Calculated properties

Task: estimate the rev-vdW-DF2 result for the Ru(cyclo[CH₂CHCHCHCHCH]) on Ru(10-15) system with 13.3 coadsorbed O atoms per nm² present beforehand (surface cell area 1.35 nm²) (remark: this method missed its lab check on clean surfaces; an adsorbate's ring lies on the surface, and has nearly left its metal; the search may have missed a lower arrangement of the layer; it binds differently on the clean surface).
Answer: change in adsorption energy from the clean surface (positive if weaker) 1.77 eV

Q: What does RPBE//rev-vdW-DF2 give for MoO2(acac)2 adsorbed on Mo(110) precovered with 5.7 CH3 per nm² (1.75 nm² cell, acac: acetylacetonate) (remark: the same calculation in rev-vdW-DF2 missed its lab check on clean surfaces; an adsorbed state may be short-lived)?
A: The change in adsorption energy from the clean surface (positive if weaker) is 2.59 eV.